DFT results

Hg2Mg3Pd4 (P-3m1, #164); HSE12s+SOC; density of states within about 0.2 eV of the Fermi level: 0.285 states/eV per atom
Ti2PdNiSi4 (Pm), -3.6% uniaxial strain along [010]; r2SCAN+rVV10; density of states within about 0.2 eV of the Fermi level: 0.381 states/eV per atom; energy relative to the unstrained cell: 4.759 meV/atom; uniaxial stress, positive in tension: -1.644 GPa
GaSe2Ta2 (R-3m, #166); LDA; density of states within about 0.2 eV of the Fermi level: 0.442 states/eV per atom
ordered Zr0.75Ti0.25As (P3m1, #156); LDA+SOC; density of states within about 0.2 eV of the Fermi level: 0.365 states/eV per atom
Cu2Ni7 (P-31m, #162), at 12 GPa; PBEsol; density of states within about 0.2 eV of the Fermi level: 1.426 states/eV per atom; spin polarisation near the Fermi level: -71.99 %; largest spin moment on one atom: 0.534 μB
PtCoO2 (R-3m), -1.5% uniaxial strain along [0001]; PBEsol; density of states within about 0.2 eV of the Fermi level: 0.152 states/eV per atom; mean Fermi velocity: 6.763 10⁵ m/s; energy relative to the unstrained cell: 3.999 meV/atom; uniaxial stress, positive in tension: -8.619 GPa
AlPt7 (Fm-3m, #225); r2SCAN; density of states within about 0.2 eV of the Fermi level: 1.111 states/eV per atom
Mo3V4 (R-3m, #166); r2SCAN; density of states within about 0.2 eV of the Fermi level: 0.890 states/eV per atom
BaO6RhS (P312, #149); N12; density of states within about 0.2 eV of the Fermi level: 0.523 states/eV per atom; spin polarisation near the Fermi level: -57.92 %; largest spin moment on one atom: 0.475 μB
Ge3IrNi5 (Amm2, #38); r2SCAN; density of states within about 0.2 eV of the Fermi level: 0.347 states/eV per atom; shear modulus (Hill average): 73.01 GPa; Young's modulus (Hill average): 195.8 GPa; Poisson's ratio (Hill average): 0.341; longitudinal speed of sound in a polycrystal: 5.315 km/s; transverse speed of sound in a polycrystal: 2.610 km/s
PPt5Ti (P4/mmm, #123), +1% biaxial strain in the (001) plane; MS2; density of states within about 0.2 eV of the Fermi level: 0.599 states/eV per atom
V6PdPt (Pm-3); HSE06; density of states within about 0.2 eV of the Fermi level: 0.940 states/eV per atom
Pd5Ti3 (P4/mmm, #123), at 10 GPa; PBEsol; density of states within about 0.2 eV of the Fermi level: 0.637 states/eV per atom
C2Mo2V (R-3m, #166); LDA (VWN); density of states within about 0.2 eV of the Fermi level: 0.554 states/eV per atom
MoSi2Ta5 (P-4m2, #115); mBEEF; density of states within about 0.2 eV of the Fermi level: 0.827 states/eV per atom
Cu2AuIn (P4/mmm); rSCAN; density of states within about 0.2 eV of the Fermi level: 0.269 states/eV per atom; mean Fermi velocity: 11.91 10⁵ m/s
NPtSSc (P4/mmm, #123); HSE06; density of states within about 0.2 eV of the Fermi level: 0.169 states/eV per atom; mean Fermi velocity: 14.13 10⁵ m/s
NiTi7 (I4/mmm, #139); PBEsol; density of states within about 0.2 eV of the Fermi level: 1.710 states/eV per atom
ZrPdGe (P63mc); LDA (VWN); density of states within about 0.2 eV of the Fermi level: 0.289 states/eV per atom
CrSb2Zr6 (P-62m, #189); optB86b-vdW; density of states within about 0.2 eV of the Fermi level: 0.917 states/eV per atom
SbVZr2 (P4/mmm, #123), on the lattice of Zr2NbSb; PBEsol; density of states within about 0.2 eV of the Fermi level: 0.827 states/eV per atom; mean Fermi velocity: 2.945 10⁵ m/s
PtSn2 (I4/mcm); BEEF-vdW; density of states within about 0.2 eV of the Fermi level: 0.487 states/eV per atom
CoFe3Ni4 (P4/mmm, #123); SOGGA; density of states within about 0.2 eV of the Fermi level: 0.751 states/eV per atom; spin polarisation near the Fermi level: -45.10 %; largest spin moment on one atom: 2.523 μB
As4LiPt3Sr2 (P-4m2, #115); PBEsol; density of states within about 0.2 eV of the Fermi level: 0.349 states/eV per atom
InAu2Sb3 (Imm2); PBEsol; density of states within about 0.2 eV of the Fermi level: 0.458 states/eV per atom
NbSe6W2 (Cm, #8); GFN1-xTB (tight binding); density of states within about 0.2 eV of the Fermi level: 0.625 states/eV per atom
CoFeSi (P3m1, #156), +1% biaxial strain in the (11-20) plane; r2SCAN; density of states within about 0.2 eV of the Fermi level: 0.242 states/eV per atom; spin polarisation near the Fermi level: 90.66 %; largest spin moment on one atom: 2.866 μB
AsCoPd (F-43m, #216); r2SCAN; density of states within about 0.2 eV of the Fermi level: 0.798 states/eV per atom; mean Fermi velocity: 3.104 10⁵ m/s; energy relative to the P4/nmm structure: 228.2 meV/atom
Ca2Ir4Pb3Zn (P-4m2, #115); optB88-vdW; density of states within about 0.2 eV of the Fermi level: 0.524 states/eV per atom
Ba4In3Mg (R-3m, #166); HSE06; density of states within about 0.2 eV of the Fermi level: 0.662 states/eV per atom
CoFe5 (Amm2, #38), on the lattice of CoNi5; r2SCAN; density of states within about 0.2 eV of the Fermi level: 0.691 states/eV per atom; spin polarisation near the Fermi level: -65.33 %; largest spin moment on one atom: 2.760 μB
IrMo2O6 (P-3m1, #164); r2SCAN+SOC (remark: not the ground state); density of states within about 0.2 eV of the Fermi level: 0.178 states/eV per atom; largest spin moment on one atom: 1.784 μB; largest orbital moment on one atom, in size: 0.058 μB